DFT results

PBEsol with spin–orbit coupling gives NiIr₂ (Immm) a superconducting Tc for a Coulomb pseudopotential of 0.10 of 0.29 K and a superconducting Tc for a Coulomb pseudopotential of 0.16 of 0.00 K.
r2SCAN meta-GGA gives stannite CuZn₂InS₄ (I4̄2m) (remark: signs depend on the cell's orientation) a nonlinear optical coefficient d14 of 5.11 pm/V.
r2SCAN with spin–orbit coupling gives free carriers (electrons) in MgHfPd₂Bi₂ (I4̄2d) (remark: The undoped crystal's own electrons and holes change the coefficient by 10 μV/K or more up to 10¹⁹ per cm³ at 300 K, up to 10²⁰ at 600 K and up to 10²⁰ at 900 K, and the second set's often at heavier doping and lower temperature too. Those values, of which some even have their sign reversed, hang on the overlap, and on giving electrons and holes the same relaxation time. HSE06 gives these bands no gap) a S at carrier concentration 1e+18 cm⁻³ and T = 300 K of 32 μV/K, a S at carrier concentration 1e+19 cm⁻³ and T = 300 K of -4 μV/K, a S at carrier concentration 1e+20 cm⁻³ and T = 300 K of -88 μV/K and a S at carrier concentration 1e+21 cm⁻³ and T = 300 K of -59 μV/K.
r2SCAN with spin–orbit coupling gives electrons in orthorhombic Ca2Si (Pnma) (remark: The undoped crystal's own electrons and holes change the coefficient by 10 μV/K or more up to 10¹⁸ per cm³ at 600 K and up to 10¹⁹ at 900 K, and the second set's often at heavier doping and lower temperature too. Those values hang on the gap, and on giving electrons and holes the same relaxation time. r2SCAN usually makes a gap too narrow. HSE06 gives these bands a gap of 0.71 eV) a S at carrier concentration 1e+18 cm⁻³ and T = 600 K of -461 μV/K, a S at carrier concentration 1e+19 cm⁻³ and T = 600 K of -299 μV/K, a S at carrier concentration 1e+20 cm⁻³ and T = 600 K of -156 μV/K and a S at carrier concentration 1e+21 cm⁻³ and T = 600 K of -74 μV/K.
r2SCAN meta-GGA gives TaVO₅ (P4/n) a dimensionless Fröhlich coupling strength for electrons of 2.34, an electron polaron binding energy Ep of 194 meV, an electron polaron mass of 2.0 m₀, a Frohlich coupling strength for holes of 3.32, a binding energy of the hole polaron of 283 meV and an effective LO phonon energy ħω_LO of 81 meV.
r2SCAN with spin–orbit coupling gives free carriers (electrons) in Ba₂Lu₂O₅ (Ima2) a S at carrier concentration 1e+18 cm⁻³ and T = 600 K of -506 μV/K, a S at carrier concentration 1e+19 cm⁻³ and T = 600 K of -310 μV/K, a S at carrier concentration 1e+20 cm⁻³ and T = 600 K of -134 μV/K and a S at carrier concentration 1e+21 cm⁻³ and T = 600 K of -35 μV/K.
r2SCAN+rVV10 and r2SCAN predicts that GeAsP (P2₁) has a dimensionless Fröhlich coupling strength for electrons of 0.051, an electron polaron binding energy Ep of 1.6 meV, an electron polaron mass of 0.27 m₀ and an effective LO phonon energy ħω_LO of 30 meV.
r2SCAN+rVV10 predicts that Rb₂AgNbSe₄ (Fddd) has a cv at 298 K of 0.278 J g⁻¹ K⁻¹.
r2SCAN+U gives Ba3CoScO6 (R-3c) (at 600 K) a κ_lat (a axis) of 2.6 W/(m K), a b-axis lattice thermal conductivity of 2.6 W/(m K) and a phonon thermal conductivity parallel to c of 6.1 W/(m K).
r2SCAN meta-GGA predicts that SrIr₂O₆ (P3̄1m) (remark: without LO-TO splitting) has a maximum zone-center phonon frequency (no LO-TO splitting) of 684 1/cm.
r2SCAN meta-GGA gives SrLaMgRuO₆ (Pc) a mean vibrational wavenumber of the Sr sublattice of 139 1/cm, a mean vibrational wavenumber of the La sublattice of 119 1/cm, a mean vibrational wavenumber of the Mg sublattice of 341 1/cm, a mean vibrational wavenumber of the Ru sublattice of 272 1/cm and a mean vibrational wavenumber of the O sublattice of 407 1/cm.
r2SCAN meta-GGA predicts that Cs₃As₅O₉ (P31m) has a max. electronic part of the linear EO coefficient r of 0.75 pm/V.
r2SCAN meta-GGA predicts that Ca4Sn3GeN8 (R-3m) has an rms atomic displacement of calcium per Cartesian direction at 0 K of 0.044 Å, an rms atomic displacement of tin per Cartesian direction at 0 K of 0.030 Å, an rms atomic displacement of germanium per Cartesian direction at 0 K of 0.041 Å and an rms atomic displacement of nitrogen per Cartesian direction at 0 K of 0.054 Å.
r2SCAN with spin–orbit coupling predicts that Hf₂TiPd₄As₄ (Pm) (remark: The undoped crystal's own electrons and holes change the coefficient by 10 μV/K or more up to 10²⁰ per cm³ at 300 K, up to 10²¹ at 600 K and up to 10²¹ at 900 K, and the second set's often at heavier doping and lower temperature too. Those values hang on the overlap, and on giving electrons and holes the same relaxation time. r2SCAN can close a real gap. HSE06 gives these bands no gap) has an undoped Seebeck coefficient at 300 K in the density-of-states scattering model of 18 μV/K, an undoped Seebeck coefficient at 600 K in the density-of-states scattering model of 26 μV/K and an undoped Seebeck coefficient at 900 K in the density-of-states scattering model of 33 μV/K.
HSE06 with spin–orbit coupling predicts that holes in the valence band of Rh₂(SO₄)₃ (R3̄) (remark: The holes are so heavy that they may hop rather than move in bands, which the calculation assumes) has a S at carrier concentration 1e+18 cm⁻³ and T = 600 K of 819 μV/K, a S at carrier concentration 1e+19 cm⁻³ and T = 600 K of 620 μV/K, a S at carrier concentration 1e+20 cm⁻³ and T = 600 K of 422 μV/K and a S at carrier concentration 1e+21 cm⁻³ and T = 600 K of 223 μV/K.
r2SCAN meta-GGA gives Sc3AlO (Cmcm) a superconducting Tc for a Coulomb pseudopotential of 0.10 of 0.20 K and a superconducting Tc for a Coulomb pseudopotential of 0.16 of 0.00 K.